Calculated properties

Within r2SCAN meta-GGA, CdZnGeSe$_4$ in I$\bar{4}$ is found to have a formation enthalpy of -0.59 eV per atom. Al$_3$NiLa$_4$ in Pmm2 was studied in PET-OMat-S (machine-learned potential), where its formation enthalpy equals -0.34 eV per atom. Within vdW-DF2, CuFr$_4$Br$_3$ in Cmmm is found to have a formation enthalpy of -1.47 eV per atom. Within MACE-MPA-0 (machine-learned potential), AuKNaP in Ama2 is found to have a formation enthalpy of -0.46 eV per atom. Within rVV10, La2TeSeS in P2/m is found to have a formation enthalpy of -1.80 eV per atom. Within PET-OMat-S (machine-learned potential), HgCd$_3$S$_3$Se in R3m is found to have a formation enthalpy of -0.51 eV per atom. Sc$_2$SeS in P6$_3$/mmc was studied in r2SCAN meta-GGA, where its formation enthalpy equals -2.05 eV per atom. AgCuIn$_2$ in Pm was studied in r2SCAN meta-GGA, where its formation enthalpy equals 0.04 eV per atom.